DFT results

When the (100) face of tetragonal ordered Si1.5Ge0.5C in I-4m2 (4.9 Å thick film) is calculated with DFT-PBE (remark: doubtful), the D(E) averaged from about 0.2 eV below to about 0.2 eV above EF is 0.336 states/eV per atom.